Simulation summary

r2SCAN gives F at an interstitial site in corundum-type Ga2O3 (remark: the guest may have taken a host atom's site) a nearest-neighbour F–Ga distance, charge state +2 of 2.01 angstrom.